When the (111) surface of L12 TaCo3 in Pm-3m (6.2 Å film) is calculated with EAM (force field), the surface energy per unit area is 2.1 J/m2.

We ran GGA-PBE on the (11-20) surface plane of KCaCO3F in P-6m2, no. 187 (5.2 Å film) and found that its surface energy per unit area is 0.4 J/m2.

We ran PBEsol+D3 on the (010) surface plane of LaAsTe in Pnma, no. 62 (6.2 Å film) (remark: doubtful: it includes the strain energy of another functional's geometry) and found that its surface energy per unit area is 1.3 J/m2.

When the (111) surface plane of tungsten in Im-3m, no. 229 (3.6 Å film) is calculated with r2SCAN+rVV10 (remark: doubtful: it includes the strain energy of another functional's geometry), the surface energy per unit area is 4.0 J/m2. Measurements on W (Im-3m) find a mean surface energy of 2.8 J/m² (crystal-vapor).

We ran LDA+SOC on the (001) surface plane of rock-salt tin telluride in Fm-3m, no. 225 (15.7 Å film) (remark: doubtful: it includes the strain energy of another functional's geometry) and found that its surface energy per unit area is 0.3 J/m2.

When the (100) surface plane of aluminum phosphate in I-4, no. 82 (10.1 Å film) is calculated with TPSS (remark: doubtful: it includes the strain energy of another functional's geometry), the surface energy per unit area is 1.1 J/m2.

We ran EAM (force field) on the (0001) surface of 4H-Ag in P63/mmc (11.8 Å film) and found that its surface energy per unit area is 0.6 J/m2. Experimentally, Ag (Fm-3m) has a mean surface energy of 1.14 J/m² (crystal-vapor).

When the (100) surface of Ga6P5As in C2 (11.8 Å film) is calculated with MACE-MPA-0 (machine-learned potential), the surface energy per unit area is 0.7 J/m2.

We ran LDA on the (100) surface plane of In2AlN3 in Cmc2_1, no. 36 (5.1 Å film) (remark: doubtful: it includes the strain energy of another functional's geometry) and found that its surface energy per unit area is 1.9 J/m2.

When the (100) surface of TiWTe8 in P422 (12.9 Å film) is calculated with WC (remark: doubtful: it includes the strain energy of another functional's geometry), the surface energy per unit area is 0.2 J/m2.

We ran WC on the (11-20) surface plane of GaInO3 in R3c, no. 161 (10.5 Å film) (remark: doubtful: it includes the strain energy of another functional's geometry) and found that its surface energy per unit area is 1.3 J/m2.

We ran GGA-PBE on the (010) surface plane of BaSeS in Cc, no. 9 (4.9 Å film) and found that its surface energy per unit area is 0.4 J/m2.

We ran LDA on the (0001) surface plane of LuAl3 in P6_3/mmc, no. 194 (9.2 Å film) (remark: doubtful: it includes the strain energy of another functional's geometry) and found that its surface energy per unit area is 1.4 J/m2.

We ran MACE-MPA-0 (machine-learned potential) on the (11-20) surface plane of rhombohedral germanium selenide in R3m, no. 160 (15.7 Å film) and found that its surface energy per unit area is 0.2 J/m2.

We ran r²SCAN on the (100) surface plane of PtNi3 in C2/m, no. 12 (12.7 Å film) (remark: doubtful: it includes the strain energy of another functional's geometry) and found that its surface energy per unit area is 1.9 J/m2.

We ran PET-OMAD-S (machine-learned potential) on the (110) surface plane of PtSn4-type IrSn4 (5.6 Å film) and found that its surface energy per unit area is 0.6 J/m2.